crystal, space group, system, method, remark, result
CdHgZnTe3(010) surface, No. 44, 6.7-Å-thick slab, r²SCAN, -, surface energy 0.3 J/m2
ordered SnSe1.25S0.75, No. 8, -, HSE06@PBE, -, calculated band gap 1.2 eV
HfZrZn, I4mm, "(110) surface, 11.4 Å film", LDA, -, calculated band gap 0.0 eV
bismuth(III) bromide, No. 12, "two-dimensional structure, 2-layer slab", r2SCAN+D3(BJ), -, cleavage energy 0.2 J/m2
InBP2, No. 156, -, GGA-PBE, -, lowest optical phonon at the zone centre (negative if imaginary) 80.62 cm⁻¹
ordered MgCl1.5Br0.5, No. 187, -, PET-OMAD-S (machine-learned potential), -, volume 26 Å³/atom
GeSi2N4, No. 9, -, vdW-DF-cx, doubtful: it includes the strain energy of another functional's geometry, energy of formation -0.9 eV/atom
Mg3NH3, Pm-3m, "Cd substituting for Mg, 1 in 12", WC, -, calculated widest gap near the Fermi level 2.334 eV; calculated gap between filled and empty levels 2.334 eV
TiSnSi8C10, R3m, -, GGA-PBE, -, energy of formation 0.0 eV/atom
CsRbSnI6, F-43m, "Al substituting for Sn, 1 in 4", GGA-PBEsol, -, lattice constant a 11.44 Å; mean distance from the doped site to its 6 nearest neighbours 2.745 Å; change in volume per atom -1.517 %
ordered Ge0.75Si0.25, No. 160, "substitutional Sb on the Ge site (next to 4 Ge), 1 of 21 replaced", r²SCAN, doubtful, substitution energy 1.1 eV
pyrargyrite (silver orthothioantimonite), No. 161, "substitutional Sn on the Sb site, 1 of 6 replaced", r²SCAN, -, lattice constant a 10.84 Å; lattice constant c 9.347 Å; mean distance from the doped site to its 3 nearest neighbours 2.545 Å; change in volume per atom -0.907 %
ordered Sc0.5Al0.5N, No. 123, -, RPBE, -, elastic Debye temperature 946.9 K
ordered Ca0.75Sr0.25(111) surface, No. 221, 6.4-Å-thick slab, GGA-PBEsol, -, density of states within about 0.2 eV of the Fermi level 1.583 states/eV per atom
ordered Sc0.6Ga0.4N(100) surface, No. 12, 9.0-Å-thick slab, PW91, -, electron affinity 3.2 eV
ordered Sn2.5Ge0.5C2(11-20) surface, No. 160, 3.7-Å-thick slab, GGA-PBEsol, -, electron affinity 4.2 eV